Computed values

[DFT (r2SCAN)] Zr4CoAu in P4/mmm, Au-197 Moessbauer spectrometry: gold quadrupole splitting Δ = -1.94 mm/s, gold electric field gradient (Vzz) = -18.3 ×10²¹ V/m², asymmetry parameter of the electric field gradient at Au = 0.00
[DFT (r2SCAN)] Y3Mg2Pt3 in P63/mcm: platinum electric field gradient (Vzz) = 15.7 ×10²¹ V/m², asymmetry parameter of the electric field gradient at Pt = 0.17